Calculated properties

amorphous In-Ga-Zn oxide (In:Ga:Zn = 2:2:1), O atom (bonded to 2 In, 1 Ga and 1 Zn; 2.79 Å from the defect) at interstitial H (charge -1; as H on metal; nearest metals Ga at 1.6 Å, In at 2.5 Å, Zn at 3.3 Å, Zn at 3.3 Å and In at 3.3 Å) | r2SCAN (remark: such values missed their lab check; a learned potential made the glass; usually not the lowest form at this charge) | ¹⁷O quadrupolar coupling constant C_Q: 3.17 MHz | quadrupolar asymmetry: 0.18
amorphous InGaZnO₄ generated with a cooling rate of 3 K/ps, O atom (bonded to 1 Ga and 2 Zn; 3.88 Å from the defect) at an O vacancy holding one H (charge +1; as H on metal; the missing O was bonded to 1 Ga and 3 Zn; nearest metals Ga at 1.8 Å, Zn at 1.9 Å, Zn at 2.9 Å, Zn at 3.1 Å and Ga at 3.3 Å) | LAK on r²SCAN geometries (remark: such values missed their lab check; a learned potential made the glass; includes a lasting rearrangement of the glass) | ¹⁷O quadrupolar coupling constant C_Q: 2.91 MHz
amorphous In-Ga-Zn-O (In:Ga:Zn = 1:3:2), O atom (bonded to 3 Ga; to 3 Ga and 1 Zn without the defect; 2.71 Å from the defect) at an O vacancy holding one H (charge -1; as H on metal; the missing O was bonded to 3 Ga and 1 Zn; nearest metals Ga at 2.0 Å, Ga at 2.2 Å, Ga at 2.4 Å, Zn at 2.4 Å and Ga at 3.0 Å) | r2SCAN (remark: such values missed their lab check; a learned potential made the glass; it may ionize in a larger cell; metals trap two of the electrons, and in HSE06 such forms are almost never as stable as charge +1; includes a lasting rearrangement of the glass; the sign means little, as η is near 1) | ¹⁷O quadrupolar coupling constant C_Q: -3.52 MHz | quadrupolar asymmetry: 0.98
amorphous In-Ga-O with In:Ga = 1:1, O atom (bonded to 3 In and 1 Ga; to 2 In and 1 Ga without the defect; 3.36 Å from the defect) at an O vacancy holding two H (charge +2; as one H on metal and a hydroxyl; the missing O was bonded to 2 In and 1 Ga; nearest metals Ga at 1.9 Å, In at 2.3 Å, In at 2.3 Å, Ga at 3.6 Å and In at 3.7 Å) | HSE06 on r²SCAN geometries (remark: such values missed their lab check; a learned potential made the glass) | ¹⁷O quadrupolar coupling constant C_Q: -1.94 MHz
amorphous Ga-Zn oxide (Ga:Zn = 5:1), O atom (bonded to 3 Ga at 1.85 to 1.93 Å), defect-free, quenched sample 1 | LAK on r²SCAN geometries (remark: such values missed their lab check; a learned potential made the glass) | ¹⁷O quadrupolar coupling constant C_Q: 5.22 MHz
amorphous In-Ga-Zn oxide (In:Ga:Zn = 4:2:3), O atom (bonded to 4 In; 2.59 Å from the defect) at an O vacancy (charge 0; the missing O was bonded to 2 In and 2 Zn; nearest metals In at 2.1 Å, Zn at 2.1 Å, Zn at 2.6 Å, In at 3.2 Å and In at 3.5 Å) | r2SCAN (remark: such values missed their lab check; a learned potential made the glass; it may ionize in a larger cell; includes a lasting rearrangement of the glass) | ¹⁷O quadrupolar coupling constant C_Q: -3.52 MHz | quadrupolar asymmetry: 0.18
non-crystalline Ga₂O₃, O atom (bonded to 3 Ga; 2.88 Å from the defect) at interstitial H (charge -1; as H on metal; nearest metals Ga at 1.6 Å, Ga at 1.9 Å, Ga at 2.8 Å, Ga at 2.9 Å and Ga at 2.9 Å) | r2SCAN (remark: such values missed their lab check; a learned potential made the glass; usually not the lowest form at this charge) | ¹⁷O quadrupolar coupling constant C_Q: 5.89 MHz | quadrupolar asymmetry: 0.53
amorphous In-Ga-Zn-O (In:Ga:Zn = 5:1:3), O atom (bonded to 3 In and 1 Zn at 2.02 to 2.22 Å), quenched structure 2, no defects | LAK on r²SCAN geometries (remark: such values missed their lab check; a learned potential made the glass) | ¹⁷O quadrupolar coupling constant C_Q: 2.64 MHz
amorphous In-Ga-Zn oxide (In:Ga:Zn = 1:3:6), O atom (bonded to 4 Zn; 3.56 Å from the defect) at an O vacancy holding two H (charge +2; as one H on metal and a hydroxyl; the missing O was bonded to 1 Ga and 3 Zn; nearest metals Ga at 1.7 Å, Zn at 2.0 Å, Zn at 2.1 Å, Zn at 2.4 Å and Ga at 3.3 Å) | HSE06 on r²SCAN geometries (remark: such values missed their lab check; a learned potential made the glass; includes a lasting rearrangement of the glass) | ¹⁷O quadrupolar coupling constant C_Q: 1.88 MHz